Calculated properties

Within r2SCAN, Nb substituting for Si in SiN2 (space group Pa-3) (1 in 16) (remark: doubtful) is found to have a largest atomic spin magnetic moment of 0.531 Bohr magnetons.

Within HISS, a nanosheet of PbMnBr4 (space group P2/m) (3 layers) is found to have a largest atomic spin magnetic moment of 4.717 Bohr magnetons.